Calculated properties

DFT (r2SCAN) run on CaMg2Tl4Al2 in C2/m finished: mean distance from Ca to its 14 nearest neighbours = 3.409 Å, mean distance from Mg to its 14 nearest neighbours = 3.373 Å
r²SCAN+D3(BJ) run on W4S6TeSe in Pm finished: formation energy = -0.79 eV per atom
DFT (r2SCAN) run on TiTaMn in I4mm finished: density of states within about 0.2 eV of the Fermi level = 0.867 states/eV per atom, mean Fermi velocity = 3.367 10⁵ m/s
r²SCAN+rVV10 run on (11-20) CoCu5Al surface in R3m, 5.1 Å thick film finished: calculated band gap = 0.00 eV
MACE-MPA-0 (machine-learned potential) run on ZrTiGe2O8 in I-4 finished: elastic Debye temperature = 535.9 K
DFT (r2SCAN) run on (001) InGa2AlS6 surface in C2/c, 12.4 Å thick film finished: calculated smallest direct gap = 1.953 eV
DFT (PBEsol) run on SnGe2Si3N8 in R3m, neutral Ge-on-Si antisite, 28-atom cell, from the pure elements finished: formation energy = 2.56 eV
MACE-MPA-0 (machine-learned potential) run on Mg3WRh4 in I4/mmm (remark: without LO-TO splitting) finished: highest zone-center phonon frequency = 322 cm⁻¹
DFT (r2SCAN) run on InGaSSe in P2/m (remark: doubtful: it relaxed to a cell whose proportions differ from the given one's by over 8%) finished: formation energy = -0.65 eV per atom
HSE12 run on (110) RbSnCl2I surface in P21/m, 9.2 Å thick film finished: ionization potential = 6.83 eV
DFT (r2SCAN) run on Ti3WRu2 in P4/mmm, (110) surface, 8.7 Å film finished: mean distance to the nearest neighbour = 2.603 Å, distance between the film's outermost nuclei = 6.514 Å, shortest distance between two atoms = 2.531 Å
DFT (PBEsol) run on BaCaCuO3 in C2/m finished: formation energy = -2.13 eV per atom
r²SCAN+rVV10 run on CuGaSn in R-3m, (11-20) surface, 10.7 Å film finished: work function = 4.50 eV
hybrid DFT (HSE06) run on MgCdZnO3 in C2/m finished: calculated widest gap near the Fermi level = 2.249 eV, calculated gap between filled and empty levels = 2.249 eV
DFT (r2SCAN) run on SrPt3Ga4 in P4/mmm finished: formation energy = -0.80 eV per atom
DFT (r2SCAN) run on ScTi2PtN in I4/mcm, neutral Ti vacancy, 30 atoms per supercell finished: largest shift of a host atom = 0.245 Å
DFT (LDA) run on Mg3Ga2Si3N8 in P-4, neutral Mg on the Ga site (site 2 of 2), 32 atoms per supercell (remark: doubtful: the moment doesn't fit the electron count, so bands are partly filled on this k-mesh) finished: calculated widest gap near the Fermi level = 3.197 eV, calculated gap between filled and empty levels = 0.000 eV
DFT (r2SCAN) run on scheelite-type BaWO4 in I41/a finished: volume = 16.9 Å³ per atom
r²SCAN+D3(BJ)-ATM run on (100) Ba4SbTe2Cl surface in I4/mmm, 6.9 Å thick film finished: surface energy = 0.35 J/m²
mTASK run on MgScAu4Al2 in R-3m finished: density of states within about 0.4 eV of the Fermi level = 0.346 states/eV per atom
BLYP run on (10-11) In surface in P63/m, 8.2 Å thick film (remark: doubtful: it includes the strain energy of another functional's geometry) finished: surface energy = 0.08 J/m² [measured: In (I4/mmm): mean surface energy = 0.6 J/m²]
DFT (r2SCAN) run on Sc9SbGe6 in P-6, near configuration finished: density of states within about 0.4 eV of the Fermi level = 0.633 states/eV per atom, interaction energy of the pair (negative for attraction) = 0.428 eV
DFT (r2SCAN) run on FeAlO4 in I41md, neutral O vacancy (next to 2 Al and 1 Fe), 36-site supercell, all Δμ = 0 relative to the elemental phases (remark: not the ground state) finished: formation energy = 1.41 eV
HISS run on RuCuO4 in Pnc2, Fe-for-Ru substitution, site fraction 1/4 finished: largest spin moment on one atom = 3.080 μB